compound & space group & theory & ⟨d_NN⟩ (Co site, 7-fold coordination) [Å] \\
\hline
monoclinic HfCoSiGe & #6 & PBEsol & 2.450 \\
Ti3CoSi3Ge & Pm & PBE & 2.490 \\